DFT results

We ran r2SCAN on In$_{2}$AsSe (space group P4/mmm, #123) and found that its density ρ is 6.71 g/cm3, its formation energy with respect to competing phases is 122 meV per atom, its cohesive energy is 2.96 eV/atom and its D(E$_{F}$) is 0.22 per eV per atom.
We ran r2SCAN on SnGe$_{2}$O$_{6}$ (space group P4$_{2}$/mnm, #136) and found that its density ρ is 6.51 g/cm3, its formation energy with respect to competing phases is 36 meV per atom and its cohesive energy is 4.92 eV/atom.
We ran r2SCAN on Li2Lu2CO2 (space group R-3m) and found that its density ρ is 8.34 g/cm3, its formation energy with respect to competing phases is 25 meV per atom and its cohesive energy is 5.56 eV/atom.
When Cu$_{2}$HfTa$_{2}$WO$_{11}$ (space group C2/c, #15) is calculated with r2SCAN+U, the density ρ is 8.06 g/cm3 and the formation energy with respect to competing phases is 44 meV per atom.
We ran r2SCAN on YZrN2 (space group Fd-3m) and found that its density ρ is 6.57 g/cm3, its formation energy with respect to competing phases is -7 meV per atom, its cohesive energy is 6.82 eV/atom and its D(E$_{F}$) is 0.23 per eV per atom.
When lead polonide (PbPo) (space group P6$_{3}$/mmc, #194) is calculated with r2SCAN+rVV10, the density ρ is 9.42 g/cm3, the formation energy with respect to competing phases is 33 meV per atom, the cohesive energy is 3.07 eV/atom and the D(E$_{F}$) is 0.04 per eV per atom. When PbPo (halite, Fm-3m) is measured, the density is 9.6 g/cm³.
We ran r2SCAN on Zr$_{2}$N (space group P4$_{2}$/mnm, #136) and found that its density ρ is 6.74 g/cm3, its cohesive energy is 6.77 eV/atom and its D(E$_{F}$) is 0.435 per eV per atom.
When TaCu$_{3}$ (space group P4/mmm, #123) is calculated with PBEsol, the density ρ is 11.86 g/cm3, the formation energy with respect to competing phases is 53 meV per atom and the D(E$_{F}$) is 0.45 per eV per atom.
We ran r2SCAN on TiVW2C4 (space group P-3m1) and found that its density ρ is 10.80 g/cm3, its formation energy with respect to competing phases is 86 meV per atom, its cohesive energy is 7.38 eV/atom and its D(E$_{F}$) is 0.29 per eV per atom.
When LiCoPd2 (space group P-6m2) is calculated with r2SCAN, the density ρ is 8.46 g/cm3, the formation energy with respect to competing phases is 143 meV per atom, the cohesive energy is 3.74 eV/atom and the D(E$_{F}$) is 0.56 per eV per atom.
We ran r2SCAN on ZnBe$_{2}$Se$_{2}$S (space group Imm2, #44) and found that its density ρ is 4.23 g/cm3, its formation energy with respect to competing phases is 33 meV per atom and its cohesive energy is 3.82 eV/atom.
When La$_{3}$Sb$_{2}$Te (space group Immm, #71) is calculated with r2SCAN+rVV10, the density ρ is 6.32 g/cm3, the formation energy with respect to competing phases is -4 meV per atom, the cohesive energy is 5.12 eV/atom and the D(E$_{F}$) is 0.35 per eV per atom.
We ran r2SCAN on Sc$_{2}$WO$_{6}$ (space group P4$_{2}$/mnm, #136) and found that its density ρ is 5.82 g/cm3, its formation energy with respect to competing phases is 9 meV per atom and its cohesive energy is 6.87 eV/atom.
We ran r2SCAN on KTaSb$_{2}$O$_{6}$ (space group Pa-3, #205) and found that its density ρ is 5.48 g/cm3 and its cohesive energy is 5.21 eV/atom.
We ran r2SCAN+rVV10 on ZnGaSnAs$_{3}$ (space group C222$_{1}$, #20) and found that its density ρ is 5.49 g/cm3, its formation energy with respect to competing phases is 5 meV per atom and its cohesive energy is 3.19 eV/atom.
We ran r2SCAN on La$_{4}$COBr$_{2}$ (space group P-3m1, #164) and found that its density ρ is 6.44 g/cm3, its formation energy with respect to competing phases is 111 meV per atom, its cohesive energy is 5.28 eV/atom and its D(E$_{F}$) is 0.63 per eV per atom.